At the WC level, a neutral Cs interstitial in CsMg4As3 (space group P4/mmm) (32-atom cell) shows a calculated widest gap in the density of states around EF of 1.214 eV and a calculated gap between the highest occupied and lowest unoccupied levels of 0.000 eV.